Formula & Space group & Case & Theory & Remark & ⁹¹Zr isotropic hyperfine coupling constant [MHz] \\
\hline
monoclinic zirconium(IV) oxide & P2$_1$/c & H in an interstitial position ($\mathrm{H_{i}}$), charge 0, spin 1/2, about C1 symmetry, nucleus: Zr with 7 O at 2.13 to 2.26 Å and 1 H at 2.36 Å, with the most spin & r2SCAN on HSE06 geometries & hardly checked against measurements for such a metal; this charge is never the stable one; much of the isotropic part may be the PAW potential's error; the isotropic part is numerically unsure by about 3 MHz; the orbital term is left out, and may be large; the isotropic part lacks core polarization; in a test radical the isotropic part was over 25% off the all-electron value & 47.5 \\
HfZrO$_4$ (hafnium zirconate) & Pc & defect pair of an O-site vacancy and an Al dopant on a Zr site (VO–AlZr), polar orthorhombic phase, Hf and Zr in alternate (001) planes, charge +2, spin 1/2, on the O site with 2 Hf and 2 Zr at a mean 2.19 Å, about C1 symmetry, nucleus: Zr with 7 O at 2.04 to 2.51 Å, 2.51 Å from the atom with the most spin & DFT-HSE06 & the isotropic part is numerically unsure by about 3 MHz; the isotropic part lacks core polarization & 4.72 \\